Simulation summary

Task: estimate the r2SCAN meta-GGA result for C2 Hf4 Se1 Sn1 (P-6m2) (remark: doubtful).
Answer: c-axis ρe-ph at 300 K 80.04 uOhm cm

Task: estimate the r2SCAN meta-GGA result for Cu1 Mg1 Y2 (P4/mmm).
Answer: c-axis ρe-ph at 300 K 29.58 uOhm cm, λ 0.364 and electron MFP at 300 K 5.584 nm

Task: estimate the r2SCAN meta-GGA result for Ga1 Pd2 Y3 (P4/mmm) (remark: doubtful).
Answer: c-axis ρe-ph at 300 K 32.02 uOhm cm

Q: What does DFT (PBEsol) give for P1 Pd1 Sr1 (P6_3/mmc) (remark: doubtful)?
A: The c-axis ρe-ph at 300 K is 516.9 uOhm cm.

Q: What does DFT (PBEsol) give for Al1 Ga1 N2 Sc4 (P-6m2) (remark: doubtful)?
A: The c-axis ρe-ph at 300 K is 174.2 uOhm cm.

Q: What does DFT (PBEsol) give for C1 Nb1 V1 (P4/nmm) (remark: doubtful)?
A: The c-axis ρe-ph at 300 K is 16.71 uOhm cm.

Q: What does r2SCAN meta-GGA give for BaPdP (P63/mmc) (on the lattice of BaCuP) (remark: doubtful)?
A: The c-axis ρe-ph at 300 K is 339.8 uOhm cm.

Q: What does r2SCAN meta-GGA give for Ir1 Mg4 Pt1 Si2 (P-6m2) (remark: doubtful)?
A: The c-axis ρe-ph at 300 K is 347.7 uOhm cm.

Task: estimate the DFT (PBEsol) result for Ag1 Rh2 Ru3 (P3m1) (remark: doubtful).
Answer: c-axis ρe-ph at 300 K 28.40 uOhm cm

Q: What does r2SCAN meta-GGA give for Ag1 Ca2 P2 Pd1 (P-6m2) (on the lattice of Ca2PdCuP2) (remark: doubtful)?
A: The c-axis ρe-ph at 300 K is 6756 uOhm cm.

Task: estimate the DFT (PBEsol) result for Au2 Mg1 Y1 Zn2 (P-3m1) (remark: doubtful).
Answer: c-axis ρe-ph at 300 K 30.13 uOhm cm

Q: What does r2SCAN meta-GGA give for Ti3WIn2 (P4/mmm) (remark: doubtful)?
A: The c-axis ρe-ph at 300 K is 257.0 uOhm cm.

Q: What does r2SCAN meta-GGA give for C1 Sn1 Y1 Zr1 (P-3m1)?
A: The c-axis ρe-ph at 300 K is 458.6 uOhm cm.

Task: estimate the r2SCAN meta-GGA result for In1 N2 S1 Sc4 (P-6m2).
Answer: c-axis ρe-ph at 300 K 283.1 uOhm cm, λ 0.333 and electron MFP at 300 K 6.258 nm